Simulation summary

Calculations on CHNH(ads) → CNH(ads) + H(ads) on Al/Cu-terminated θ-CuAl₂(101) with harmonic transition-state theory on optB88-vdW//rev-vdW-DF2 (remark: the same calculation in rev-vdW-DF2 missed its lab check on barriers) yield a log10 k_fwd (s⁻¹) at 200 °C of -3.5, a log10 k_fwd (s⁻¹) at 300 °C of -0.6, a log10 k_fwd (s⁻¹) at 400 °C of 1.5 and a log10 of the reverse rate constant in s⁻¹ at 300 °C, per site at unit coverages of 2.7.

With harmonic transition-state theory on r²SCAN+rVV10//rev-vdW-DF2, we obtain for bond scission SiHCl₃* → SiHCl₂* + Cl* on Ru/Si-terminated CsCl-structure RuSi(110) bearing 2.1 coadsorbed trimethylenemethane per nm² (0.97 nm² cell, tmm: trimethylenemethane) (remark: the same calculation in rev-vdW-DF2 missed its lab check on clean surfaces' barriers; it may split as it lands) a log10 k_fwd (s⁻¹) at 200 °C of 5.0, a log10 k_fwd (s⁻¹) at 300 °C of 6.2 and a log10 k_fwd (s⁻¹) at 400 °C of 7.1.

Calculations on the reaction Ti(N(CH3)2)3(Cp)* → Ti(N(CH3)2)3* + (Cp)* on Si-terminated C54-TiSi2(111) precovered with 7.7 CH3 per nm² (in-plane cell area 1.82 nm²) with harmonic transition-state theory on rev-vdW-DF2 (remark: this method missed its lab check on clean surfaces' barriers; the surface itself rearranges; an adsorbed state may be short-lived; only an estimate, as no saddle converged; may be too fast, as any rise to the separated fragments isn't counted) yield a log10 k_fwd (s⁻¹) at 200 °C of -8.9, a log10 k_fwd (s⁻¹) at 300 °C of -4.9 and a log10 k_fwd (s⁻¹) at 400 °C of -2.1.

With harmonic transition-state theory on RPBE//rev-vdW-DF2, we obtain for the reaction Ru(CH2CHCHCH2)(PhEt)* → Ru(CH2CHCHCH2)* + PhEt* on Ru(10-15) precovered with 5.9 CO per nm² (1.69 nm² cell, PhEt: ethylbenzene) (remark: an adsorbed state may be short-lived; the saddle is mainly another motion than the bond's breaking; may be too fast, as any rise to the separated fragments isn't counted) a log10 k_fwd (s⁻¹) at 200 °C of 10.5, a log10 k_fwd (s⁻¹) at 300 °C of 10.7 and a log10 k_fwd (s⁻¹) at 400 °C of 10.9.

With harmonic transition-state theory on rev-vdW-DF2, we obtain for the reaction AlCpI2* → AlCpI* + I* on Al/Ir-terminated IrAl(110) (remark: this method missed its lab check on barriers; an adsorbate's ring lies on the surface, and has nearly left its metal; no saddle was found on the path) a log10 k_fwd (s⁻¹) at 200 °C of 10.6, a log10 k_fwd (s⁻¹) at 300 °C of 11.2, a log10 k_fwd (s⁻¹) at 400 °C of 11.6 and a log10 of the reverse rate constant in s⁻¹ at 300 °C, per site at unit coverages of 7.3.

Calculations on MoOBr₄* → MoOBr₃* + Br* on the Si-terminated Mo₅Si₃(110) surface with harmonic transition-state theory on r²SCAN+rVV10//rev-vdW-DF2 (remark: the same calculation in rev-vdW-DF2 missed its lab check on barriers) yield a log10 k_fwd (s⁻¹) at 200 °C of 11.8, a log10 k_fwd (s⁻¹) at 300 °C of 12.0, a log10 k_fwd (s⁻¹) at 400 °C of 12.1, a log10 of the reverse rate constant in s⁻¹ at 300 °C, per site at unit coverages of 0.7 and a log10 of the reaction probability per gas-surface collision at 300 °C of 0.0.

With harmonic transition-state theory on RPBE//rev-vdW-DF2, we obtain for the reaction NiCp(NO)* → Ni(cyclo[CCHCHCHCH])(NO)* + H* on Ni/Si-terminated NiSi(111) precovered with 2.6 H per nm² (in-plane cell area 1.16 nm²) (remark: the layer rearranges into a higher form than its reference, and a lower one may exist; may be too fast, as any rise to the separated fragments isn't counted) a log10 k_fwd (s⁻¹) at 200 °C of -1.6, a log10 k_fwd (s⁻¹) at 300 °C of 1.0, a log10 k_fwd (s⁻¹) at 400 °C of 2.8 and a log10 of the reactive sticking probability at 300 °C, assuming no blocking by the layer of -12.8.

Calculations on the elementary step *CNH₂ → *CNH + *H on tetragonal-phase MoSi₂(110) with mixed Mo/Si termination with harmonic transition-state theory on RPBE//rev-vdW-DF2 yield a log10 k_fwd (s⁻¹) at 200 °C of 2.2, a log10 k_fwd (s⁻¹) at 300 °C of 4.1, a log10 k_fwd (s⁻¹) at 400 °C of 5.5 and a log10 of the reverse rate constant in s⁻¹ at 300 °C, per site at unit coverages of 6.5.

With harmonic transition-state theory on rev-vdW-DF2, we obtain for the reaction SiH3CH3* → CH3* + SiH3* on Si-terminated IrSi(011) (axes b < a < c) precovered with 4.4 PF3 per nm² (in-plane cell area 1.57 nm²) (remark: this method missed its lab check on clean surfaces' barriers) a log10 k_fwd (s⁻¹) at 200 °C of -8.8, a log10 k_fwd (s⁻¹) at 300 °C of -5.5, a log10 k_fwd (s⁻¹) at 400 °C of -3.2 and a log10 of the reactive sticking probability at 300 °C, assuming no blocking by the layer of -18.5.

Calculations on HCOOH* dissociation to CHOH* + O* on F/Mo(321) with 10.8 F atoms/nm² (in-plane cell area 1.11 nm²) with harmonic transition-state theory on optB88-vdW//rev-vdW-DF2 (remark: the same calculation in rev-vdW-DF2 missed its lab check on clean surfaces' barriers) yield a log10 k_fwd (s⁻¹) at 200 °C of 8.8, a log10 k_fwd (s⁻¹) at 300 °C of 9.3, a log10 k_fwd (s⁻¹) at 400 °C of 9.7 and a log10 of the reverse rate constant in s⁻¹ at 300 °C, per site at unit coverages of 4.8.

Calculations on the reaction BH₃* → BH₂* + H* on Rh(211) precovered with 1.7 hfac per nm² (1.78 nm² cell, hfac: hexafluoroacetylacetonate) with harmonic transition-state theory on r²SCAN+rVV10//rev-vdW-DF2 (remark: the same calculation in rev-vdW-DF2 missed its lab check on clean surfaces' barriers; the layer has a lower arrangement that the search missed; the search may have missed a lower arrangement of the layer; the slab's lower magnetic state isn't used) yield a log10 k_fwd (s⁻¹) at 200 °C of 11.4, a log10 k_fwd (s⁻¹) at 300 °C of 11.8, a log10 k_fwd (s⁻¹) at 400 °C of 12.2 and a log10 of the reverse rate constant in s⁻¹ at 300 °C, per site at unit coverages of 6.9.

Calculations on the reaction CH4* → CH3* + H* on Ni-terminated δ-Ni2Si(100) (axes b < a < c) precovered with 7.6 CH3 per nm² (1.05 nm² cell) with harmonic transition-state theory on r²SCAN+rVV10//rev-vdW-DF2 (remark: the same calculation in rev-vdW-DF2 missed its lab check on clean surfaces' barriers; the layer rearranges into a higher form than its reference, and a lower one may exist; the search may have missed a lower arrangement of the layer) yield a log10 k_fwd (s⁻¹) at 200 °C of -7.3, a log10 k_fwd (s⁻¹) at 300 °C of -4.2, a log10 k_fwd (s⁻¹) at 400 °C of -2.1, a log10 of the reverse rate constant in s⁻¹ at 300 °C, per site at unit coverages of 11.4 and a log10 of the reactive sticking probability at 300 °C, assuming no blocking by the layer of -15.9.

With harmonic transition-state theory on rev-vdW-DF2, we obtain for the reaction ZrHCpCl2* + H* → ZrCpCl2* + H2* on Al-terminated D023-ZrAl3(110) (remark: this method missed its lab check on barriers; a lower minimum lies just before the saddle) a log₁₀(k1/s⁻¹), forward step, per site with θ = 1 for each adsorbed reactant, T = 200 °C of -1.3, a log₁₀(k1/s⁻¹), forward step, per site with θ = 1 for each adsorbed reactant, T = 300 °C of 1.3 and a log₁₀(k1/s⁻¹), forward step, per site with θ = 1 for each adsorbed reactant, T = 400 °C of 3.2.

With harmonic transition-state theory on r²SCAN+rVV10//rev-vdW-DF2, we obtain for Ir(hfac)* + O* to Ir(CF₃C(O)CC(CF₃)O)* + OH* on iridium(100) (hfac: hexafluoroacetylacetonate) (remark: the same calculation in rev-vdW-DF2 missed its lab check on barriers) a log₁₀(k1/s⁻¹), forward step, per site with θ = 1 for each adsorbed reactant, T = 200 °C of 1.7, a log₁₀(k1/s⁻¹), forward step, per site with θ = 1 for each adsorbed reactant, T = 300 °C of 3.8, a log₁₀(k1/s⁻¹), forward step, per site with θ = 1 for each adsorbed reactant, T = 400 °C of 5.3 and a log10 of the reverse rate constant in s⁻¹ at 300 °C, per site at unit coverages of -0.1.

With harmonic transition-state theory on optB88-vdW//rev-vdW-DF2, we obtain for the reaction Co(tmeda)* → Co* + tmeda* on Co/Si-terminated CoSi2(110) (tmeda: tetramethylethylenediamine) (remark: the same calculation in rev-vdW-DF2 missed its lab check on barriers; the saddle is mainly another motion than the bond's breaking) a log10 k_fwd (s⁻¹) at 200 °C of 7.5, a log10 k_fwd (s⁻¹) at 300 °C of 8.4, a log10 k_fwd (s⁻¹) at 400 °C of 9.1 and a log10 of the reverse rate constant in s⁻¹ at 300 °C, per site at unit coverages of 3.5.

Calculations on the reaction Ta(NH)F5* → Ta(NH)F4* + F* on N-terminated ε-TaN(10-11) with harmonic transition-state theory on optB88-vdW//rev-vdW-DF2 (remark: the same calculation in rev-vdW-DF2 missed its lab check on barriers) yield a log10 k_fwd (s⁻¹) at 200 °C of 12.1, a log10 k_fwd (s⁻¹) at 300 °C of 12.3, a log10 k_fwd (s⁻¹) at 400 °C of 12.3 and a log10 of the reverse rate constant in s⁻¹ at 300 °C, per site at unit coverages of 1.1.